Q: What does HSE06 on r2SCAN+rVV10 geometries give for Si in place of Hf paired with a vacancy of O at the 180° domain wall on (100) in polar orthorhombic (Pca21) Hf0.5Zr0.5O2 (with the tetragonal pattern reversed and the polar layers in register, cations ordered in planes that alternate along c, charge 0, defect at (0, 0, 0) and (0.25, -0.25, 0.25) of the non-polar parent's cell, 3-fold O site, one defect per 51 Å² of wall, wall moving with oxygen crossing the cation plane) (remark: not checked against measurements)?
A: The ΔE‡ for motion of the undefected domain wall, same area of wall is 0.106 eV.